[PET-OMat-S (machine-learned potential)] CaLuZn4 (F-43m) (remark: without LO-TO splitting): highest zone-center phonon = 202 cm-1
[r²SCAN] Li3BrICl (Cc), -1.5% biaxial strain parallel to (100) (remark: without LO-TO splitting): highest zone-center phonon = 375 cm-1
[MACE-MPA-0 (machine-learned potential)] Sc3PdO (I4/mcm) (remark: without LO-TO splitting): highest zone-center phonon = 326 cm-1
[MACE-MPA-0 (machine-learned potential)] Lu3CuO6 (P-1), +2% uniaxial strain along [100] (remark: without LO-TO splitting): highest zone-center phonon = 610 cm-1